First-principles data

Calculations on Ga3AlN3P (P3m1) with DFT-LDA yield an a-axis lattice constant of 3.281 Å, a lattice parameter c of 10.91 Å, a mass density of 5.045 g/cc and an average nearest-neighbour interatomic distance of 1.966 Å.
Calculations on ordered Zr0.25Ti0.75O2 (P2/m) with r2SCAN meta-GGA yield an a-axis lattice constant of 4.653 Å, a unit cell dimension b of 3.041 Å, a lattice parameter c of 9.328 Å, a mass density of 4.564 g/cc, an average nearest-neighbour interatomic distance of 1.972 Å and a β (conventional cell) of 90.21 degrees.